HSE06 on r2SCAN geometries run on a-InGaZnO₄ at a low density of 5.24 g/cm³, O atom (bonded to 2 Ga and 1 Zn; to 2 Ga and 2 Zn without the defect; 2.70 Å from the defect) at an O vacancy holding two H (charge 0; as two H on metals; the missing O was bonded to 2 Ga and 1 Zn; nearest metals Ga at 1.7 Å, Ga at 1.9 Å, Zn at 3.4 Å, In at 3.9 Å and Ga at 4.1 Å) (remark: such values missed their lab check; a learned potential made the glass) finished: ¹⁷O quadrupole coupling constant (C_Q) = -4.69 MHz